Calculated properties

When TiWCo$_{4}$ in #216 is calculated with PET-OMat-S (machine-learned potential), the E$_{f}$ is -0.13 eV atom⁻¹.
We ran Stillinger-Weber (force field) on Zn$_{3}$SeTe$_{2}$ in #156 and found that its elastic stiffness constant C$_{44}$ is 22.29 GPa.
We ran PBE on Si$_{3}$CGe$_{2}$ in #156 and found that its atomic volume is 17.9 Å^3/atom.
We ran HSE06 on TiSiC$_{2}$ in #156 (ε_[0001] = +1%, uniaxial) and found that its computed bandgap is 1.67 eV.
When a sheet of Bi2Te3 is calculated with PBE, the frequency of the lowest Γ-point optical mode (negative values denote imaginary frequencies) is 35.66 1/cm.
When RuCoNi in #156 is calculated with PET-OMat-S (machine-learned potential), the atomic volume is 12.0 Å^3/atom.
When BaPSe$_{3}$ in #14 is calculated with PBE, the hole effective mass m$_{h}$* harmonically averaged over directions is 1.093 m_0.
When CuGaO2 in P3m1 is calculated with WC, the average DOS within approximately ±0.2 eV of the Fermi level is 0.410 states/eV per atom, the mean Fermi velocity ⟨v$_{F}$⟩ is 1.373 10⁵ m/s, the degree of spin polarisation around E$_{F}$ is -18.94 % and the maximum local spin moment is 0.109 μB.